Simulation summary

amorphous SiO2 with 4.1 OH per nm², band of the rock of CH3 bonded to O (4 modes per cell) at the reacting site after the step O-H* + Si(nPr)(OMe)3 → O-Si(nPr)(OMe)2* + MeOH, 1.5 nm² cell
functional: r2SCAN+rVV10
remark: not checked against measurements; one small patch, and a learned potential made the glass; the product may have lower forms
infrared intensity (per cell, field normal to the surface): 18 km/mol

clean Si(100)-p(2×2) with buckled dimers, band of the symmetric C-H stretch of CH3 bonded to N (the lower in wavenumber of 2 such; 3 modes per cell) at the reacting site after the step Hf(NEtMe)4 → Hf(NEtMe)3* + NEtMe*, slab model with a cell area of 1.2 nm²
functional: PBEsol
remark: not checked against measurements; the product may have lower forms; rough, from few k-points
infrared intensity (per cell, summed over both in-plane directions): 140 km/mol